Task: estimate the r²SCAN+rVV10//rev-vdW-DF2 result for NBN adsorbed on the Ru (10-15) facet (remark: the same calculation in rev-vdW-DF2 missed its lab check).
Answer: E_form (ref. NH3(g), BH3(g), H2(g)) -1.89 eV

Task: estimate the PBE0-D3(BJ) result for gaseous ScCp2(OMe).
Answer: dipole moment 0.58 D, HOMO eigenvalue -6.12 eV, theoretical HOMO-LUMO energy gap 4.85 eV, ZPE 550.3 kJ mol⁻¹, standard-state entropy at 298 K 477 J/(mol K) and harmonic frequency of the strongest IR band 1208 cm^-1

Task: estimate the r²SCAN+rVV10 result for one Ne atom on free-standing pristine monolayer 1T-HfS2 (in the physisorbed state).
Answer: perpendicular distance to the sheet mid-plane 4.21 angstrom, Ne Bader charge -0.01 e, minimum Ne(guest)–S(sheet) distance 3.48 angstrom, minimum Ne(guest)–Hf(sheet) distance 4.21 angstrom, greatest distance by which a membrane atom is displaced 0.00 angstrom and total magnetic moment μ_tot (spin contribution) 0.00 Bohr magnetons

Q: What does transition-state theory on r²SCAN+rVV10 give for the reaction Mo(C6H6)2 → C12H11Mo* + H* (by C-H scission) on clean Co(0001) (A = 0.84 nm², P = 10 Pa) (remark: this method missed its lab check on sticking probabilities; a higher saddle may lie on the way; a structure isn't fully relaxed; assumes that the H is carried off; crowded by its periodic images; the adsorbed molecule has a nearly broken bond)?
A: The log10 of the net turnover frequency in s⁻¹ at 150 °C, neglecting competing reactions is 4.2, the log10 of the net turnover frequency in s⁻¹ at 250 °C, neglecting competing reactions is 4.2, the log10 of the net turnover frequency in s⁻¹ at 350 °C, neglecting competing reactions is 4.1 and the log10 of the net turnover frequency in s⁻¹ at 450 °C, neglecting competing reactions is 4.1.

Q: What does DFT (PBEsol) give for the Σ43 (335)[1-10] symmetric tilt grain boundary in rock-salt TiC (remark: not checked against measurements)?
A: The separation energy is 5.43 J/m².

Task: estimate the ωB97M-V//r²SCAN+rVV10 result for hexafluoroacetylacetone (enol) adsorbed on Si(100)-(2×1), with one OH and one H on each dimer, and every OH on the same side of the row (coverage 0.85 per nm², reacted: 1 of its O on 1 Si, 1 of its C on 1 Si, inserted into a surface bond, and in the adsorbate 1 O-H bond opened and 1 O-H bond formed, and in the surface 1 Si-Si bond opened) (remark: not checked against measurements; other products may be lower).
Answer: adsorption energy with surface reaction, referenced to the gas-phase molecule (exothermic negative) -1.86 eV

Task: estimate the RPBE ΔSCF on r²SCAN+rVV10 geometries result for a C atom (bonded to H, O and C, and to 2 W of the surface) of intact adsorbed MeCHO on clean W(110) (adsorption density 0.88 nm⁻²) (remark: not checked against measurements).
Answer: core-level C 1s binding-energy shift (relative to C bonded to H, O and C in gaseous MeCHO, after adding the adsorbate-free surface's work function) -3.47 eV

Task: estimate the PBE0-D3(BJ) result for the gas-phase reaction Ru(acac)3 + H2O → Ru(OH)(acac)2 + Hacac (acac: acetylacetonato) (remark: not checked against measurements).
Answer: 298 K reaction enthalpy 130.9 kJ mol⁻¹ and ΔS_rxn at 298 K and 1 bar 63 J/(mol K)

Task: estimate the DFT-LDA result for wurtzite-type AlN with gallium substituted on 4.17% and yttrium on 4.17% of the cation sites (unstressed single-domain crystal, disorder represented by a single Al44Ga2Y2N48 quasirandom cell) (remark: the same calculation in r2SCAN+rVV10 missed its lab check).
Answer: piezoelectric charge coefficient (d33) 6.9 pm/V, piezoelectric charge coefficient (d31) -2.9 pm/V, piezoelectric charge coefficient (d15) -3.7 pm/V and piezoelectric strain coefficient d33,f of a laterally clamped film, along c 4.89 pm/V

Task: estimate the harmonic transition-state theory on rev-vdW-DF2 result for *CCHCHCHCHC → *CCHCHCCHC + *H over Rh(111) (remark: this method missed its lab check on barriers).
Answer: log10(k1/s⁻¹), forward step, T = 200 °C 6.1, log10(k1/s⁻¹), forward step, T = 300 °C 7.5, log10(k1/s⁻¹), forward step, T = 400 °C 8.4 and log10 kb (s⁻¹ per site, unit coverages) at 300 °C 7.3

Task: estimate the r²SCAN ΔSCF on HSE06 geometries result for an O atom (bonded to 2 Si at 1.62 to 1.66 Å with an angle of 156°; 2.5 Å from the defect's centre; 0.3 Å into the amorphous SiO2 from the interface) at an O vacancy (charge 0; 0.5 Å into the amorphous SiO2 from the interface) in a stack of SiO2 on (001) silicon (remark: atoms' shifts narrowly missed their lab check; one small model of the interface).
Answer: O 1s BE shift (reference: mean peak position inside the amorphous SiO2, defect absent) -1.25 eV

Q: What does HSE06 hybrid DFT give for interstitial C near SiO2 on the (0001) and (000-1) faces of 4H-SiC (depth 2.2 Å in a-SiO2 from interface 2 with the C face (000-1) of 4H-SiC, bonding 2O+1Si (charge +2) and 1O+2Si (charge -2)) (remark: one site in one model; a metastable level; includes a wider rearrangement of the stack; this method missed its lab check; includes rebonding)?
A: The vertical +2 → +1 trap level referenced to the VBM of 4H-SiC is 2.03 eV, the E(q = +1, geometry of q = +2) − E(q = +1, relaxed geometry) is 1.25 eV and the configuration-coordinate difference ΔQ between the +2 and +1 charge states is 12.5 amu^½ Å.

Task: estimate the HISS result for substitutional Cl at the O site in a-InGaZnO with In:Ga:Zn = 10:1:1 (on a threefold-coordinated O site with Ga (1.86, 1.87 Å) and Zn (1.97 Å) neighbors in the pristine host) (remark: a learned potential made the glass; not checked against measurements; one site in one model; includes a lasting rearrangement of the glass).
Answer: incorporation energy of ½Cl2 into the O vacancy (initial charge 0, final charge +1, Fermi energy at the CBM, negative if exothermic) -3.42 eV and incorporation energy of ½Cl2 into the O vacancy (initial charge +2, final charge +1, Fermi energy at the CBM, negative if exothermic) -1.95 eV

Task: estimate the DD-PBE0 on HSE06 geometries result for a nearest-neighbor O_i–P_Si pair in beta-Si3N4 (charge 0, spin 1/2, about Cs symmetry, nucleus: Si with 4 N at 1.73 to 1.75 Å, 3.34 Å from the atom with the most spin, mean of 2 alike).
Answer: integrated spin magnetization in the atom's Voronoi volume 0.000 electrons

Task: estimate the PBE0-D3(BJ)//ωB97X-D3(BJ) result for the gas-phase dissociative electron attachment e⁻ + SrCl2 → SrCl + Cl⁻ (remark: not checked against measurements).
Answer: thermochemical threshold at 0 K 1.26 eV

Task: estimate the ωB97M-V//r²SCAN+rVV10 result for the reaction O-H* + Ru(EtCp)2 → O-Ru(EtCp)* + EtCpH (Ru(EtCp)2 = bis(ethylcyclopentadienyl)ruthenium) at a full inhibitor layer of ethanol (bound by EtOH + OH* → C2H5O* + H2O; 4.7 per nm²), less one molecule per cell, on a-Ta2O5 with a surface OH coverage of 4.7 per nm² (supercell area of 1.27 nm²) (remark: not checked against measurements; one patch of a glass that a learned potential made; the slab has a lower form).
Answer: reaction energy to the adsorbed products, relative to the separated reactants 0.58 eV and reaction energy from the separated reactants to the separated products 1.23 eV

Task: estimate the r²SCAN+rVV10 on rescaled r²SCAN geometries result for diffusion of interstitial Cl in Ir [Fm-3m] (remark: not checked against measurements; the small cell strains the interstitial, raising its energy; the small cell strains the saddle, raising its energy).
Answer: 3D migration energy barrier Em without zero-point correction 2.11 eV and Em for 3D diffusion (incl. r2SCAN ZPE) 2.08 eV

Q: What does r2SCAN meta-GGA give for m-HfO2 (P21/c) with Si on 12.5% of cation sites, arranged so the dopants fill neighbouring cation planes in turn, the planes normal to the polar phase's b axis (fully relaxed Hf28Si4O64 supercell) (remark: not checked against measurements; the monoclinic phase is strongly distorted)?
A: The shortest lattice parameter of the pseudocubic cell is 5.010 angstrom, the intermediate edge length of the pseudocubic cell is 5.080 angstrom and the longest cell edge in the pseudocubic setting is 5.350 angstrom.

Q: What does r²SCAN+rVV10 give for the reaction [C4H7O]* + Ru(EtCp)2 → EtCp* + [C4H7O]Ru(EtCp)* (Ru(EtCp)2 = bis(ethylcyclopentadienyl)ruthenium) at a full inhibitor layer of butanal (bound by butanal → C4H7O* + ½ H2; 5.6 per nm²), less one molecule per cell, on bare TiN(100) (1.78 nm² cell) (remark: not checked against measurements; from a constrained structure, not a true saddle)?
A: The ETS relative to the separated reactants is 3.68 eV and the activation energy Ea referenced to the adsorbed state is 4.37 eV.

Q: What does PBE0-D3(BJ)//ωB97X-D3(BJ) give for the reaction Co(CO)(NO)(OH2)(g) → Co(CO)(OH2)(g) + NO(g) (remark: not checked against measurements)?
A: The bond strength (BDE, 0 K) is 1.83 eV.

Q: What does RPBE on rescaled r²SCAN geometries give for the Mg-S complex formed by replacing two Cu atoms with one Mg and one S in Cu [Fm-3m] (supercell of 108 sites, pair distance 2.63 Å, ideal sites 2.53 Å apart, 4 shared host neighbours) (remark: the same calculation in r2SCAN missed its lab check on indium's pairs in Cu and Ag)?
A: The pair binding energy (positive when binding is favorable) is 0.182 eV.

Task: estimate the r²SCAN+rVV10 result for a shorted capacitor of wurtzite AlN (0001) between Al(111) electrodes (8 cation planes thick, fcc Al strained to fit the film, abrupt single-domain model) (remark: not checked against measurements).
Answer: mean bulk cation–anion polar displacement along the out-of-plane direction 0.59 angstrom

Q: What does LAK on r²SCAN geometries give for an O atom (bonded to 1 Ga and 2 Zn; 3.26 Å from the defect) at an O vacancy (charge 0; the missing O was bonded to 1 Ga and 2 Zn; nearest metals Ga at 1.5 Å, Zn at 1.7 Å, Zn at 2.8 Å, In at 3.1 Å and Ga at 3.6 Å) in amorphous InGaZnO4 of low density (4.75 g/cm³) (remark: such values missed their lab check; a learned potential made the glass)?
A: The ¹⁷O C_Q is 4.39 MHz.

Task: estimate the optB88-vdW//rev-vdW-DF2 result for the splitting of SiICH3* into CH3* and SiI* on the tetragonal WSi2(112) surface with silicon as the outermost layer (remark: the same calculation in rev-vdW-DF2 missed its lab check; the surface itself rearranges; a much lower path may exist).
Answer: activation energy from the adsorbed reactant 1.36 eV